1. orthorhombic HfSi2 [Cmcm, no. 63], free-standing (010) slab, 1.7 nm thick,, slab of 11 atomic layers cleaved to leave Si 2.10 Å above the underlying Hf plane on each face: r2SCAN meta-GGA (remark: this method missed its lab check on elements' work functions) work function 5.36 eV
2. clean Ir(100) surface after uptake of 13.6 S atoms/nm², surface area of 1.18 nm² per cell: r2SCAN+rVV10 (remark: a rebuilt layer, which a real surface needn't reach; this method missed its lab check on level shifts) work function 5.33 eV, ΔWF vs. unmodified surface -0.41 eV
3. trigonal Ni2Al3 [P-3m1, no. 164], freestanding [10-10]-oriented nanowire, 0.47 nm in diameter,, 9 atoms per unit cell, composition Al5Ni4: r2SCAN meta-GGA (remark: this method missed its lab check on elements' work functions; partly reconstructed from the ideal cut; magnetic here, unlike the bulk, perhaps spuriously) work function 4.23 eV